1. monoclinic KNa8V3O3S9 [P2_1], temperature: 300: Boltzmann equation in r2SCAN average relative linewidth ⟨Γ/ω⟩ at 300 K from the r2SCAN phonon Boltzmann equation 7.45 %, off-diagonal fraction κOD/κL at 300 K (BTE, r2SCAN) 40.27 %
2. Tb4CoFeAlCrO12 [P-1], temperature: 300: Boltzmann equation in r2SCAN+rVV10 average relative linewidth ⟨Γ/ω⟩ at 300 K from the r2SCAN phonon Boltzmann equation 1.65 %, off-diagonal fraction κOD/κL at 300 K (BTE, r2SCAN) 5.48 %
3. rhombohedral NdGd3Ge4O14 [R-3m], temperature: 300: Boltzmann equation in r2SCAN average relative linewidth ⟨Γ/ω⟩ at 300 K from the r2SCAN phonon Boltzmann equation 2.46 %, off-diagonal fraction κOD/κL at 300 K (BTE, r2SCAN) 13.66 %
4. monoclinic KTlIn2TeSe3 [C2/c]: Boltzmann equation in r2SCAN+rVV10 average relative linewidth ⟨Γ/ω⟩ at 300 K from the r2SCAN phonon Boltzmann equation 29.90 %
5. tetragonal Tl2GaAlTe4 [I-42m], temperature: 300: Boltzmann equation in r2SCAN+rVV10 average relative linewidth ⟨Γ/ω⟩ at 300 K from the r2SCAN phonon Boltzmann equation 8.39 %
6. monoclinic CsNaV2O6 [C2/c], temperature: 300: Boltzmann equation in r2SCAN average relative linewidth ⟨Γ/ω⟩ at 300 K from the r2SCAN phonon Boltzmann equation 8.80 %
7. rhombohedral V2CrMnSi [R3m], temperature: 300: Boltzmann equation in r2SCAN average relative linewidth ⟨Γ/ω⟩ at 300 K from the r2SCAN phonon Boltzmann equation 0.10 %, off-diagonal fraction κOD/κL at 300 K (BTE, r2SCAN) 0.00 %
8. tetragonal AlTiTaO6 [P4_2nm], temperature: 300: Boltzmann equation in r2SCAN average relative linewidth ⟨Γ/ω⟩ at 300 K from the r2SCAN phonon Boltzmann equation 9.14 %
9. cubic Cs6CdPb8 [Pa-3], temperature: 300: Boltzmann equation in r2SCAN+rVV10 average relative linewidth ⟨Γ/ω⟩ at 300 K from the r2SCAN phonon Boltzmann equation 8.21 %
10. orthorhombic KCaSiH3Br2 [Pna2_1], temperature: 300: Boltzmann equation in r2SCAN average relative linewidth ⟨Γ/ω⟩ at 300 K from the r2SCAN phonon Boltzmann equation 94.57 %
11. trigonal ordered Hg0.75Zn0.25S [P3_121]: Boltzmann equation in r2SCAN+rVV10 average relative linewidth ⟨Γ/ω⟩ at 300 K from the r2SCAN phonon Boltzmann equation 11.74 %
12. AgTe7 [C2], temperature: 300: Boltzmann equation in r2SCAN+rVV10 average relative linewidth ⟨Γ/ω⟩ at 300 K from the r2SCAN phonon Boltzmann equation 8.48 %
13. cubic Zn4B6O12Se [I-43m]: Boltzmann equation in r2SCAN average relative linewidth ⟨Γ/ω⟩ at 300 K from the r2SCAN phonon Boltzmann equation 0.91 %
14. rhombohedral Ag6Cd3As4Se9S3 [R3], temperature: 300: Boltzmann equation in r2SCAN average relative linewidth ⟨Γ/ω⟩ at 300 K from the r2SCAN phonon Boltzmann equation 9.38 %
15. tetragonal NaHg2InTe4 [I-4], temperature: 300: Boltzmann equation in r2SCAN average relative linewidth ⟨Γ/ω⟩ at 300 K from the r2SCAN phonon Boltzmann equation 8.79 %
16. delafossite CuScO2 [R-3m], temperature: 300: Boltzmann equation in r2SCAN average relative linewidth ⟨Γ/ω⟩ at 300 K from the r2SCAN phonon Boltzmann equation 1.70 %, off-diagonal fraction κOD/κL at 300 K (BTE, r2SCAN) 1.00 %
17. orthorhombic CuMg14AlO16 [Pmmm]: Boltzmann equation in r2SCAN average relative linewidth ⟨Γ/ω⟩ at 300 K from the r2SCAN phonon Boltzmann equation 2.96 %, average lattice thermal conductivity at 300 K (r2SCAN) 9.3 W/m·K
18. BiAsTe3 [R3m], temperature: 300: Boltzmann equation in r2SCAN+rVV10 average relative linewidth ⟨Γ/ω⟩ at 300 K from the r2SCAN phonon Boltzmann equation 12.46 %
19. tetragonal Tl2SnTe5 [I4/mcm], temperature: 300: Boltzmann equation in r2SCAN+rVV10 average relative linewidth ⟨Γ/ω⟩ at 300 K from the r2SCAN phonon Boltzmann equation 13.31 %
20. Ba3Pd2S [Cmmm], temperature: 300: Boltzmann equation in r2SCAN average relative linewidth ⟨Γ/ω⟩ at 300 K from the r2SCAN phonon Boltzmann equation 7.13 %, off-diagonal fraction κOD/κL at 300 K (BTE, r2SCAN) 9.86 %
21. cubic LaPtSb [F-43m], temperature: 300: Boltzmann equation in r2SCAN average relative linewidth ⟨Γ/ω⟩ at 300 K from the r2SCAN phonon Boltzmann equation 12.47 %
22. orthorhombic GdYAl2O6 [Pmn2_1], temperature: 300: Boltzmann equation in r2SCAN average relative linewidth ⟨Γ/ω⟩ at 300 K from the r2SCAN phonon Boltzmann equation 1.72 %, off-diagonal fraction κOD/κL at 300 K (BTE, r2SCAN) 7.50 %
23. monoclinic CrTiO2N [Cc], temperature: 300: Boltzmann equation in r2SCAN average relative linewidth ⟨Γ/ω⟩ at 300 K from the r2SCAN phonon Boltzmann equation 0.99 %, off-diagonal fraction κOD/κL at 300 K (BTE, r2SCAN) 1.89 %
24. tetragonal ZnMnS2 [P-4m2], temperature: 300: Boltzmann equation in r2SCAN+rVV10 average relative linewidth ⟨Γ/ω⟩ at 300 K from the r2SCAN phonon Boltzmann equation 1.61 %, off-diagonal fraction κOD/κL at 300 K (BTE, r2SCAN) 0.55 %
25. triclinic K3NaLi2P18 [P1], temperature: 300: Boltzmann equation in r2SCAN average relative linewidth ⟨Γ/ω⟩ at 300 K from the r2SCAN phonon Boltzmann equation 8.46 %
26. orthorhombic CuSbTe2 [Pnma], temperature: 300: Boltzmann equation in r2SCAN+rVV10 average relative linewidth ⟨Γ/ω⟩ at 300 K from the r2SCAN phonon Boltzmann equation 2.78 %, off-diagonal fraction κOD/κL at 300 K (BTE, r2SCAN) 7.32 %
27. hexagonal FeAl3N4 [P6_3mc], temperature: 300: Boltzmann equation in r2SCAN average relative linewidth ⟨Γ/ω⟩ at 300 K from the r2SCAN phonon Boltzmann equation 0.27 %, off-diagonal fraction κOD/κL at 300 K (BTE, r2SCAN) 0.40 %
28. tetragonal K2MnV2O7 [P4_2/mnm]: Boltzmann equation in r2SCAN+rVV10 average relative linewidth ⟨Γ/ω⟩ at 300 K from the r2SCAN phonon Boltzmann equation 10.85 %
29. rhombohedral Cs16HgZn4P8 [R-3m], temperature: 300: Boltzmann equation in r2SCAN average relative linewidth ⟨Γ/ω⟩ at 300 K from the r2SCAN phonon Boltzmann equation 8.53 %
30. trigonal CaAg2Te2 [P-3m1], temperature: 300: Boltzmann equation in r2SCAN+rVV10 average relative linewidth ⟨Γ/ω⟩ at 300 K from the r2SCAN phonon Boltzmann equation 17.00 %
31. orthorhombic K3VO4 [Pnma], temperature: 300: Boltzmann equation in r2SCAN+rVV10 average relative linewidth ⟨Γ/ω⟩ at 300 K from the r2SCAN phonon Boltzmann equation 11.58 %
32. orthorhombic MnGe2O6 [Pnnm], temperature: 300, grain: 20: Boltzmann equation in r2SCAN average relative linewidth ⟨Γ/ω⟩ at 300 K from the r2SCAN phonon Boltzmann equation 0.83 %, off-diagonal fraction κOD/κL at 300 K (BTE, r2SCAN) 1.82 %